First-principles data

| formula | system | theory | calculated E_g (direct) [eV] |
|---|---|---|---|
| Hf2Sn2TeS3Se4 | two-dimensional (2D) nanosheet | HSE06@PBE | 0.504 |